Calculated properties

Ti4Pt2Si3Ge (Amm2) was studied in DFT-HSE06, where its D(E) averaged from about 0.2 eV below to about 0.2 eV above E$_{F}$ equals 0.366 states/eV per atom. Within HSE03, Ru$_{4}$IrPdGe$_{2}$ (No. 115) is found to have a D(E) averaged from about 0.2 eV below to about 0.2 eV above E$_{F}$ of 0.428 states/eV per atom. FeTi$_{2}$Si$_{2}$ (No. 127) (+0.5% biaxial strain in the (100) plane) was studied in DFT-PBEsol, where its D(E) averaged from about 0.2 eV below to about 0.2 eV above E$_{F}$ equals 0.615 states/eV per atom, its spin polarization ratio near the Fermi energy equals -11.65 %, its max. atomic spin moment m$_{s}$ equals 0.894 μB, its energy difference ΔE with respect to the unstrained lattice equals 0.464 meV atom⁻¹ and its average in-plane normal stress (+ tensile, − compressive) equals 1.452 GPa. YGe$_{3}$ (No. 63) (+2% biaxial strain in the (100) plane) was studied in DFT-PBEsol, where its D(E) averaged from about 0.2 eV below to about 0.2 eV above E$_{F}$ equals 0.326 states/eV per atom, its energy difference ΔE with respect to the unstrained lattice equals 7.468 meV atom⁻¹ and its average in-plane normal stress (+ tensile, − compressive) equals 2.912 GPa. Hg$_{3}$SnS$_{4}$ (No. 221) was studied in TASK, where its D(E) averaged from about 0.2 eV below to about 0.2 eV above E$_{F}$ equals 0.158 states/eV per atom. HfZrSTeSe$_{2}$ (No. 6) (-1.5% biaxial strain in the (100) plane) was studied in r²SCAN+D3(BJ), where its D(E) averaged from about 0.2 eV below to about 0.2 eV above E$_{F}$ equals 0.068 states/eV per atom, its energy difference ΔE with respect to the unstrained lattice equals 5.229 meV atom⁻¹ and its average in-plane normal stress (+ tensile, − compressive) equals -2.030 GPa. Within r²SCAN-L, Sc$_{4}$AlC$_{2}$Pb (No. 187) is found to have a D(E) averaged from about 0.2 eV below to about 0.2 eV above E$_{F}$ of 0.303 states/eV per atom. BaCo2Ge (P63/mmc) (at 6 GPa) was studied in TM, where its D(E) averaged from about 0.2 eV below to about 0.2 eV above E$_{F}$ equals 1.216 states/eV per atom, its spin polarization ratio near the Fermi energy equals -39.76 % and its max. atomic spin moment m$_{s}$ equals 1.231 μB. Within DFT (LDA), MoRu$_{3}$ (No. 25) (+2% uniaxial strain along [010], other dimensions held) is found to have a D(E) averaged from about 0.2 eV below to about 0.2 eV above E$_{F}$ of 0.948 states/eV per atom and an average band velocity magnitude at E$_{F}$ of 4.478 10⁵ m/s. Ti5Co4Al (P4/mmm) was studied in DFT (LDA) (remark: doubtful: it relaxed to a cell whose proportions differ from the given one's by over 8%), where its D(E) averaged from about 0.2 eV below to about 0.2 eV above E$_{F}$ equals 1.219 states/eV per atom and its max. atomic spin moment m$_{s}$ equals 0.000 μB. Within DFT-PBEsol, GeSi2C2Sn (I-4m2) is found to have a D(E) averaged from about 0.2 eV below to about 0.2 eV above E$_{F}$ of 0.185 states/eV per atom. Within DFT-HSE06, Ta2Si (I4/mmm) is found to have a D(E) averaged from about 0.2 eV below to about 0.2 eV above E$_{F}$ of 0.309 states/eV per atom, an average band velocity magnitude at E$_{F}$ of 7.416 10⁵ m/s, an isotropic shear modulus μ (Hill approximation) of 104.8 GPa, a Young's modulus E in the Hill approximation of 270.0 GPa, an elastic stiffness constant C$_{11}$ of 325.7 GPa and an elastic stiffness constant C$_{12}$ of 156.7 GPa. Pd$_{5}$CdSb (No. 123) was studied in DFT (LDA), where its D(E) averaged from about 0.2 eV below to about 0.2 eV above E$_{F}$ equals 0.375 states/eV per atom. GdPd$_{2}$Al$_{3}$ (No. 191) was studied in DFT-r2SCAN, where its D(E) averaged from about 0.2 eV below to about 0.2 eV above E$_{F}$ equals 0.419 states/eV per atom, its spin polarization ratio near the Fermi energy equals -9.06 % and its max. atomic spin moment m$_{s}$ equals 6.844 μB. Within AM05, ScInSi2 (P-3m1) is found to have a D(E) averaged from about 0.2 eV below to about 0.2 eV above E$_{F}$ of 0.344 states/eV per atom. Within DFT-HSE06, SrMoS$_{3}$ (No. 221) (at 1.5 GPa) is found to have a D(E) averaged from about 0.2 eV below to about 0.2 eV above E$_{F}$ of 0.421 states/eV per atom. Ta$_{2}$GaSi (No. 194) was studied in rSCAN, where its D(E) averaged from about 0.2 eV below to about 0.2 eV above E$_{F}$ equals 0.538 states/eV per atom. VSCl (No. 12) was studied in DFT (LDA), where its D(E) averaged from about 0.2 eV below to about 0.2 eV above E$_{F}$ equals 0.683 states/eV per atom. FePtNi4 (C2/m) (+5.4% shear strain between [001] and [010]) was studied in DFT-r2SCAN, where its D(E) averaged from about 0.2 eV below to about 0.2 eV above E$_{F}$ equals 0.647 states/eV per atom, its spin polarization ratio near the Fermi energy equals -56.34 % and its max. atomic spin moment m$_{s}$ equals 3.144 μB. VFeNi2 (P4/mmm) was studied in LDA (VWN) (remark: doubtful), where its D(E) averaged from about 0.2 eV below to about 0.2 eV above E$_{F}$ equals 0.867 states/eV per atom, its average band velocity magnitude at E$_{F}$ equals 1.845 10⁵ m/s, its spin polarization ratio near the Fermi energy equals -73.15 % and its max. atomic spin moment m$_{s}$ equals 1.166 μB. Within DFT (LDA), trigonal LaYZn2Ga2 (P-3m1) (in the SrYZn2Ga2 lattice) is found to have a D(E) averaged from about 0.2 eV below to about 0.2 eV above E$_{F}$ of 0.535 states/eV per atom. Within WC, Fe5Ir (Cmmm) is found to have a D(E) averaged from about 0.2 eV below to about 0.2 eV above E$_{F}$ of 0.961 states/eV per atom, a spin polarization ratio near the Fermi energy of 21.27 % and a max. atomic spin moment m$_{s}$ of 2.485 μB. Within r²SCAN+SOC, BaNbP$_{2}$ (No. 166) is found to have a D(E) averaged from about 0.2 eV below to about 0.2 eV above E$_{F}$ of 0.613 states/eV per atom and an average band velocity magnitude at E$_{F}$ of 3.721 10⁵ m/s. Within DFT-HSE06, In$_{3}$AlSb$_{4}$ (No. 10) (+3.6% shear strain between [100] and [010]) is found to have a D(E) averaged from about 0.2 eV below to about 0.2 eV above E$_{F}$ of 0.484 states/eV per atom.